Simulation summary

## PtLaCa2 (Pnma)
r2SCAN meta-GGA results
mean net atomic charge of Ca from Bader analysis: 1.19 e
mean net atomic charge of La from Bader analysis: 0.27 e
mean net atomic charge of Pt from Bader analysis: -2.65 e

## PaMg2K3S6 (C2/m)
r2SCAN meta-GGA results
volume: 24 Å3/atom

## Rb3NaNp3S8 (R-3m)
r2SCAN+rVV10 results
electron density-of-states effective mass: 6.1 m₀
300 K effective density of conduction-band states N_C: 3.8e+20 cm⁻³
E(next same-spin CB) − E(lowest CB): 0.06 eV
hole effective mass m_h*: 8.9 m₀
density of states effective mass of holes: 5.5 m₀
effective DOS N_v (T = 300 K): 3.2e+20 cm⁻³

## C14H13BrN2PdS (P-1)
r2SCAN+rVV10 results
formation energy: 0.0 eV per atom

## FeSnP2O8 (P21/m)
HSE06 hybrid DFT results
computed minimum direct band gap: 2.25 eV
computed fundamental gap including spin–orbit effects: 2.25 eV

## Ir5ZrSc4 (P4/mmm)
r2SCAN meta-GGA results
G: 76.1 GPa
E-modulus: 200 GPa
transverse contraction ratio: 0.31
crystallographic density D_x: 12.1 g/cm^3
bulk modulus of elasticity: 179 GPa
elastic anisotropy (universal index): 0.14

## Cu3Pt4Mg (Pmma)
r2SCAN meta-GGA results
R(450 nm): 57 %
R(550 nm): 59 %
R(633 nm): 62 %
R(650 nm): 63 %

## PdIrLaAs2 (P4/nmm)
r2SCAN meta-GGA results
mean net atomic charge of La from Bader analysis: 1.64 e
mean net atomic charge of Ir from Bader analysis: -0.78 e
mean net atomic charge of Pd from Bader analysis: -0.37 e
mean net atomic charge of As from Bader analysis: -0.25 e

## AgCa2O3 (C2/m)
HSE06 hybrid DFT results
computed bandgap: 1.4 eV

## LuIr2 (Fd-3m)
r2SCAN meta-GGA results
mean Lu Bader volume: 13.5 Å^3
mean Ir Bader volume: 19.2 Å^3

## K4(O2)6Cl (Im-3)
r2SCAN shifted to the HSE06 gap results
long-wavelength refractive index: 1.93
electronic contribution to the dielectric constant: 3.71
refractive index n (λ = 589 nm): 0.51
optical absorption edge at 1 μm⁻¹ (direct transitions only): 1.53 eV
computed optical absorption onset relative to E_g: 0.09 eV
optical absorption edge at 10 μm⁻¹ (direct transitions only): 1.71 eV

## Hf4InN (P2/m)
r2SCAN meta-GGA results
mean ε2 over 800–2500 nm (interband only, no Drude term): 36